DFT results

formula, symmetry, case, method, remark, net magnetic moment μ [μB/atom], experimental value
CoCu, P4/mmm, 1 + 1 superlattice, LDA (VWN), -, 0.84, -
VTeSe, -, "sheet, two layers, parallel, Se over a hollow", DFT-PBE, -, 0.29, -
Al2Ni2RuCuTi2, "P4mm, No. 99", (1+1) SL, WC, -, 0.04, -
VWO4, "Pnc2, No. 30", -, DFT-PBEsol, -, 0.28, -
InMnNiCu, "P4/nmm, No. 129", (1+1) SL, PW91, -, 0.96, -
WFe, "Pm-3m, No. 221", (1+1) SL, RPBE, -, 0.90, -
WMnSrBaO6, "R-3m, No. 166", (2+2) SL, DFT-PBEsol, -, 0.44, -
2H-BaMnO3, P63/mmc, -, DFT-PBE, not the ground state, 0.60, -
V2Cs2I3Br3, "P-6m2, No. 187", (1+1) SL, DFT-r2SCAN, -, 0.60, -
FeMnNi2, "P-6m2, No. 187", (2+2) SL, DFT-PBEsol, -, 0.69, -
vanadium ditelluride, -, 2D sheet, PBE+D3(BJ), -, 0.25, -
chromium diselenide, -, "2D sheet, bilayer, 180° twist, Se on top of Cr", DFT (LDA), -, 0.71, -
α-cobalt, "P63/mmc, No. 194", -, DFT-PBEsol, -, 1.57, saturation moment per atom = 1.7 μB (hcp)
Co2Mn2SbAs, "P-4m2, No. 115", (2+2) SL, DFT-PBE, -, 1.00, -
MgVAsP, P-3m1, 4 + 4 superlattice, DFT-r2SCAN, -, 0.22, -
CoPtNi2, P2/m, -, PW91, -, 0.84, -